At the r2SCAN molecular dynamics level, one impact of a neutral 25 eV Ar atom on bare (100) face of Ge with tilted dimers in p(2×2) periodicity (incident along the normal, aimed at a point 0.1 Å from the highest Ge atom, on a line that passes 0.10 Å from Ge at the top and 1.87 Å from Ge 1.6 Å below the top, slab at 0 K, depths below the host's highest atom, negative above it) (remark: the slab is thin for this impact; one trajectory, not a mean) shows a depth of the impinging particle after 1.2 fs of simulation time of -3.87 Å, a depth of the impinging particle after 7.1 fs of simulation time of -3.22 Å, a depth of the impinging particle after 13.1 fs of simulation time of -2.57 Å, a depth of the impinging particle after 19.2 fs of simulation time of -1.93 Å, a depth of the impinging particle after 26.6 fs of simulation time of -1.34 Å and a depth of the impinging particle after 31.3 fs of simulation time of -1.27 Å.
At the r2SCAN molecular dynamics level, one impact of a neutral 50 eV Ar atom on (100) surface of silicon, initially bare with p(2×2) buckled dimers, after addition of 13.5 fluorine atoms per square nanometer (incident at 30° from the normal, on a line that passes 1.53 Å from F 1.0 Å above the top and 1.74 Å from F 0.9 Å above the top, slab at 0 K, depths below the host's highest atom, negative above it) (remark: one trajectory, not a mean) shows a depth of the impinging particle after 27 fs of simulation time of -0.99 Å, a depth of the impinging particle after 32.3 fs of simulation time of -0.49 Å, a depth of the impinging particle after 36.2 fs of simulation time of -0.20 Å, a depth of the impinging particle after 74.3 fs of simulation time of 1.29 Å, a depth of the impinging particle after 226.9 fs of simulation time of 1.53 Å and a depth of the impinging particle after 319.3 fs of simulation time of 0.52 Å.
At the r2SCAN molecular dynamics level, one impact of a neutral 50 eV Ar atom on Mo(110) surface with θ_O = 0.5 ML in threefold hollow sites and (2×1) order (incident along the normal, aimed at a point 0.1 Å from the middle of the widest gap between the top atoms, on a line that passes 1.57 Å from Mo 0.1 Å below the top and 1.60 Å from Mo 0.1 Å below the top, slab at 0 K, depths below the host's highest atom, negative above it) (remark: one trajectory, not a mean) shows a depth of the impinging particle after 28.3 fs of simulation time of 0.03 Å, a depth of the impinging particle after 34.9 fs of simulation time of 0.65 Å, a depth of the impinging particle after 39.4 fs of simulation time of 0.95 Å, a depth of the impinging particle after 51.9 fs of simulation time of 0.62 Å, a depth of the impinging particle after 76.1 fs of simulation time of -0.60 Å and a depth of the impinging particle after 110 fs of simulation time of -2.52 Å.
According to r2SCAN molecular dynamics, one impact of a neutral 25 eV Cl atom on reorganized amorphous Si3N4 network with fluorine and NH present (incident along the normal, on a line that passes 1.77 Å from H 0.7 Å above the top and 1.30 Å from N at the top, slab at 0 K, depths below the host's highest atom, negative above it) (remark: one trajectory, not a mean; a learned potential made the glass) has a depth of the impinging particle after 46.8 fs of simulation time of 0.32 Å, a depth of the impinging particle after 96.7 fs of simulation time of -0.02 Å, a depth of the impinging particle after 170 fs of simulation time of -0.90 Å, a depth of the impinging particle after 250.4 fs of simulation time of -1.78 Å and a depth of the impinging particle after 331.2 fs of simulation time of -2.29 Å.